Within PBEsol, the TlCl (0 0 1) surface (Fm-3m) (thickness t = 9.5 Å) is found to have an E<sub>vac</sub> − E<sub>CBM</sub> of 2.9 eV.
the LaLuO<sub>3</sub> (0001) surface (R-3) (thickness t = 10.2 Å) was studied in HSE12s, where its E<sub>vac</sub> − E<sub>CBM</sub> equals 0.8 eV.
Within vdW-DF-cx, a sheet of Mo2Se3Te (C2/m) (1 layer) (remark: doubtful) is found to have an E<sub>vac</sub> − E<sub>CBM</sub> of 4.1 eV.
the In<sub>3</sub>AlN<sub>4</sub> (11-20) surface (R-3m) (thickness t = 8.0 Å) was studied in HSE06, where its E<sub>vac</sub> − E<sub>CBM</sub> equals 4.7 eV.
The (11-20) surface of In5NP4 (R3m) (6.1 Å film) was studied in HSE06, where its E<sub>vac</sub> − E<sub>CBM</sub> equals 4.1 eV.
Within TASK, the IrSiTe (0 1 0) surface (P2<sub>1</sub>/c) (thickness t = 12.5 Å) is found to have an E<sub>vac</sub> − E<sub>CBM</sub> of 4.6 eV.
The (001) surface of CuCo2As2O8 (P-1) (18.7 Å film) was studied in HSE06, where its E<sub>vac</sub> − E<sub>CBM</sub> equals 5.3 eV.
Within mTASK, the BeCdSSe (11-20) surface (P3m1) (thickness t = 17.1 Å) is found to have an E<sub>vac</sub> − E<sub>CBM</sub> of 2.2 eV.
A sheet of CdAt2 (P-3m1) (3 layers) was studied in HSE06+D3, where its E<sub>vac</sub> − E<sub>CBM</sub> equals 3.9 eV.
Within HSE06, the NaAgF<sub>2</sub> (1 0 0) surface (C2/m) (thickness t = 8.2 Å) is found to have an E<sub>vac</sub> − E<sub>CBM</sub> of 3.1 eV.
Within LDA, the BaIn<sub>2</sub>Te<sub>4</sub> (1 0 1) surface (P4/nbm) (thickness t = 8.1 Å) is found to have an E<sub>vac</sub> − E<sub>CBM</sub> of 4.2 eV.
the CrAsTe (1 0 0) surface (Pca2<sub>1</sub>) (thickness t = 9.4 Å) was studied in HSE12, where its E<sub>vac</sub> − E<sub>CBM</sub> equals 4.7 eV.
Within rev-vdW-DF2, the GaAl<sub>4</sub>N<sub>5</sub> (1 0 0) surface (I-4) (thickness t = 7.0 Å) is found to have an E<sub>vac</sub> − E<sub>CBM</sub> of 5.4 eV.
the Cd<sub>3</sub>HgS<sub>3</sub>Se (0 1 0) surface (Cm) (thickness t = 6.3 Å) was studied in HSE06, where its E<sub>vac</sub> − E<sub>CBM</sub> equals 3.9 eV.
the Ga<sub>4</sub>N<sub>3</sub>As (0 1 0) surface (Cm) (thickness t = 5.0 Å) was studied in HSEsol, where its E<sub>vac</sub> − E<sub>CBM</sub> equals 4.1 eV.
Within r2SCAN, the (001) surface of CaTiF6 (Fm-3m) (16.5 Å film) is found to have an E<sub>vac</sub> − E<sub>CBM</sub> of 4.7 eV.